DFT results

We ran BEEF-vdW on a neutral strontium antisite on the lanthanum site (Sr_{La}) (site 2 of 3) in tetragonal Au4 La3 Sr1 [P4/mmm] (32-atom cell, from the pure elements) (remark: doubtful: it includes the strain energy of another functional's geometry) and found that its defect formation enthalpy ΔHf is 0.02 eV.

When a neutral arsenic antisite on the silver site (As_{Ag}) in tetragonal Ag1 As4 Ca2 Pd3 [P-4m2] (40-atom cell) is calculated with mTASK, the density of electronic states g(E) within roughly 0.4 eV on either side of the Fermi level is 0.314 states/eV per atom.

When Ru6Ge2Si [P-62m] is calculated with hybrid DFT (HSE06), the ΔHf is -0.12 eV/atom.

We ran PBEsol+DMFT on the (100) surface of BaMnP [P4/nmm] (5.7 Å film) and found that its largest screened d-shell local moment in the paramagnetic phase is 2.589 Bohr magnetons and its largest instantaneous d-shell magnetic moment is 2.964 Bohr magnetons.

We ran PBEsol+SOC on Hf substituting for Co in CoPt3 [Pm-3m] (1 in 8) and found that its density of electronic states g(E) within roughly 0.4 eV on either side of the Fermi level is 1.333 states/eV per atom, its total spin moment per cell is 19.37 Bohr magnetons, its highest spin moment of any atom is 1.977 Bohr magnetons and its largest magnitude of the atomic orbital moment μL is 0.066 Bohr magnetons.

When a tetragonal YNbO4(101) slab [I41/a] (14.0 Å film) is calculated with hybrid DFT (HSE06), the ionization potential is 6.61 eV.

We ran DFT (r2SCAN) on hafnium-site potassium (K_{Hf}) (13-fold site) in tetragonal Hf3 Te2 [I4/mmm] (1 in 15) (remark: doubtful: it includes the strain energy of another functional's geometry) and found that its substitution energy is 2.40 eV.

We ran hybrid DFT (HSE06) on selenium-site chlorine (Cl_{Se}) (site 1 of 5) in monoclinic Cd8 Se5 Te3 [Pm] (1 in 10) (remark: doubtful) and found that its substitution energy is 0.82 eV.